Simulation summary

[GGA-PBEsol] NiCoW2 (space group P4/mmm) (remark: not the ground state): density = 15.50 g/cm³, mean distance to the nearest neighbour = 2.582 Å, lattice constant a = 3.156 Å, lattice constant c = 5.220 Å, mean distance from the W site to its 14 nearest neighbours = 2.752 Å
[GGA-PBEsol] In2GaAs3 (space group P3m1): density = 5.495 g/cm³, mean distance to the nearest neighbour = 2.543 Å, lattice constant a = 4.207 Å, lattice constant c = 10.34 Å, mean distance from the As site to its 4 nearest neighbours = 2.580 Å
[GGA-PBEsol] ZrMn2GeO6 (space group R3): density = 5.640 g/cm³, mean distance to the nearest neighbour = 1.957 Å, lattice constant a = 5.220 Å, lattice constant c = 13.84 Å, mean distance from the Ge site to its 6 nearest neighbours = 1.919 Å
[r2SCAN meta-GGA] rhombohedral AlLaO3: density = 6.513 g/cm³, mean distance to the nearest neighbour = 2.027 Å, lattice constant a = 5.368 Å, lattice constant c = 13.11 Å, mean distance from the La site to its 3 nearest neighbours = 2.523 Å [expt.: density = 6.51 g/cm³ (rhombohedral perovskite), a = 3.79 Å (pseudo-cubic perovskite, single crystal, pseudo-cubic lattice parameter)]
[GGA-PBEsol] HfTaN2 (space group P-6m2): density = 14.82 g/cm³, mean distance to the nearest neighbour = 2.205 Å, lattice constant a = 3.016 Å, lattice constant c = 5.509 Å, mean distance from the Ta site to its 6 nearest neighbours = 2.190 Å
[PBE+D3(BJ)] Bi2OTe2 (space group P4/nmm): density = 8.238 g/cm³, mean distance to the nearest neighbour = 2.725 Å, lattice constant a = 4.198 Å, lattice constant c = 15.77 Å, mean distance from the Bi site to its first shell of neighbours = 2.756 Å
[GGA-PBEsol] Ta3Zr4N7 (space group C2/m): density = 10.66 g/cm³, mean distance to the nearest neighbour = 2.209 Å, lattice constant a = 13.79 Å, lattice constant b = 3.165 Å, lattice constant c = 7.731 Å, β of the conventional cell = 111.9 °
[GGA-PBE] LiBS2 (space group I-42d): density = 2.270 g/cm³, mean distance to the nearest neighbour = 2.067 Å, lattice constant a = 5.390 Å, lattice constant c = 8.246 Å, mean distance from the Li site to its 4 nearest neighbours = 2.433 Å
[rev-vdW-DF2] GeZnSSe (space group P-6m2): density = 3.838 g/cm³, mean distance to the nearest neighbour = 2.434 Å, lattice constant a = 3.891 Å, lattice constant c = 16.44 Å, mean distance from the Ge site to its 3 nearest neighbours = 2.541 Å
[GGA-PBEsol] LaCuPb (space group P63/mmc): density = 9.142 g/cm³, mean distance to the nearest neighbour = 2.894 Å, lattice constant a = 4.624 Å, lattice constant c = 8.035 Å, mean distance from the Pb site to its 3 nearest neighbours = 2.670 Å
[GGA-PBEsol] stannite-type SnMgCu2Se4: density = 5.153 g/cm³, mean distance to the nearest neighbour = 2.440 Å, lattice constant a = 5.771 Å, lattice constant c = 11.34 Å, mean distance from the Mg site to its 4 nearest neighbours = 2.584 Å [expt.: density = 5.188 g/cm³ (tetragonal, polycrystal, directly measured), a = 5.721, c = 11.435 Å (tetragonal)]
[rev-vdW-DF2] PbSi2S (space group Cm), at 1.5 GPa: density = 5.614 g/cm³, mean distance to the nearest neighbour = 2.414 Å, shortest distance from Si to its first shell of neighbours = 2.179 Å, longest distance from Si to its first shell of neighbours = 3.253 Å, change in volume = -11.66 %